| crystal | symmetry | method | remark | average distance from the W site to its first coordination shell [angstrom] |
|---|---|---|---|---|
| ZrWSi4 | P2, #3 | r²SCAN | doubtful: a label or description may not fit the structure that was computed | 2.824 |